First-principles data

At the r2SCAN+D3(BJ) level, Ag2Na4Rb2S3O (space group #6) (remark: doubtful) shows a hole mass (harmonic mean over directions) of 8.043 m_e.

At the r²SCAN level, B2SiGe3P2 (space group C2) shows a hole mass (harmonic mean over directions) of 0.232 m_e, a highest zone-centre vibration of the computed cell of 729.8 cm⁻¹ and an energy of mixing from BSi2P and BGe2P in the I-42d structure of 1.237 meV/atom.

According to GGA-PBEsol, La3Au3BiSbPH3 (space group R3) has a hole mass (harmonic mean over directions) of 0.203 m_e, a shear modulus (Hill average) of 42.06 GPa, a Young's modulus (Hill average) of 107.4 GPa, an elastic constant C11 of 160.3 GPa, an elastic constant C12 of 61.73 GPa and an elastic constant C13 of 49.75 GPa.

According to r²SCAN, Zn2BeSSe2 (space group #44) has a hole mass (harmonic mean over directions) of 0.375 m_e.

According to r²SCAN, SnMg4Ca4Ge3 (space group #107) has a hole mass (harmonic mean over directions) of 0.220 m_e, a highest zone-centre vibration of the computed cell of 306.7 cm⁻¹ and an energy of mixing from CaMgSn and CaMgGe in the P4/nmm structure of 11.59 meV/atom.

At the LDA level, Zn4SeTe3 (space group #121) shows a hole mass (harmonic mean over directions) of 0.187 m_e.

According to r²SCAN, Ni2DyO6 (space group #162) has a hole mass (harmonic mean over directions) of 3.528 m_e and a largest spin moment on one atom of 5.043 μB.

According to mBJ+SOC, ZnLiNaTe2 (space group #156) has a hole mass (harmonic mean over directions) of 0.539 m_e.

According to HSE12, MgCd2ZnTe4 (space group Pmm2) has a hole mass (harmonic mean over directions) of 0.287 m_e, a shear modulus (Hill average) of 16.50 GPa, a Young's modulus (Hill average) of 43.72 GPa, a Poisson's ratio (Hill average) of 0.325, a longitudinal speed of sound in a polycrystal of 3.509 km/s and a transverse speed of sound in a polycrystal of 1.786 km/s.

According to TASK, MgZnSi2Sb4 (space group I-4) has a hole mass (harmonic mean over directions) of 0.184 m_e.

According to GGA-PBEsol, Cd3Mg3S4Se2 (space group #99) has a hole mass (harmonic mean over directions) of 0.563 m_e, a shear modulus (Hill average) of 41.84 GPa, a Young's modulus (Hill average) of 106.1 GPa, an elastic constant C11 of 131.1 GPa and an elastic constant C12 of 50.55 GPa.

At the rMS-RPBEl level, Mg2SnGeP4 (space group I-4) shows a hole mass (harmonic mean over directions) of 0.338 m_e and an energy of mixing from MgGeP2 and MgSnP2 in the I-42d structure of 5.163 meV/atom.

According to LDA, K4H2ClBr (space group #10) (remark: doubtful) has a hole mass (harmonic mean over directions) of 2.936 m_e.

At the LDA level, Cd5S2Te3 (space group #119) shows a hole mass (harmonic mean over directions) of 0.146 m_e.

At the GGA-PBEsol level, Ca3LiTlO4 (space group #8) shows a hole mass (harmonic mean over directions) of 1.714 m_e, a shear modulus (Hill average) of 18.85 GPa, a Young's modulus (Hill average) of 51.01 GPa, a Poisson's ratio (Hill average) of 0.353 and a longitudinal speed of sound in a polycrystal of 4.258 km/s.

According to r²SCAN, BeCaSi2As4 (space group #82) has a hole mass (harmonic mean over directions) of 0.874 m_e.

At the optB88-vdW level, Pb2Na2S3 (space group #12) (remark: doubtful) shows a hole mass (harmonic mean over directions) of 0.448 m_e.

According to r²SCAN, SnCaAg2S4 (space group #121) (remark: doubtful) has a hole mass (harmonic mean over directions) of 0.615 m_e.

At the GGA-PBEsol level, YK2O6Br (space group #225) (remark: doubtful) shows a hole mass (harmonic mean over directions) of 1.798 m_e.

At the TASK level, Pb2Hg2SSeTe2 (space group #35) shows a hole mass (harmonic mean over directions) of 0.635 m_e.

At the GGA-PBEsol level, BeCaAsH (space group #156) shows a hole mass (harmonic mean over directions) of 0.374 m_e, a shear modulus (Hill average) of 55.85 GPa, a Young's modulus (Hill average) of 131.6 GPa, an elastic constant C11 of 173.9 GPa and an elastic constant C12 of 40.69 GPa.

At the EV93 level, yttrium niobate (space group #13) shows a hole mass (harmonic mean over directions) of 1.904 m_e.

According to GGA-PBEsol, CuLa2PS5 (space group #46) has a hole mass (harmonic mean over directions) of 0.814 m_e, a shear modulus (Hill average) of 32.47 GPa, a Young's modulus (Hill average) of 84.20 GPa, a Poisson's ratio (Hill average) of 0.297 and a longitudinal speed of sound in a polycrystal of 4.753 km/s.

At the LAK level, Ca2LiNSe (space group #123) shows a hole mass (harmonic mean over directions) of 0.501 m_e.